First-principles data

At the r²SCAN+rVV10 level, the band of the O-H stretch of hydrogen-bonded OH bonded to Si (the higher in wavenumber of 2 such; one mode per cell) at the reacting site after the step O-Hf(C5H5)(NMe2)2* → O-HfH(C5H5)(NMe2)* + MeN=CH2 (earlier: HfCp(NMe2)3 binds at O-H and loses NMe2 as HNMe2) on SiO₂(101) (α-cristobalite, 4.9 single silanols/nm²) (1.6 nm² per periodic cell) (remark: such values missed their lab check in r2SCAN+rVV10; the product may have lower forms) shows a ν̃_harm of 3541 cm-1 and a harmonic wavenumber with deuterium substituted for hydrogen of 2581 cm-1.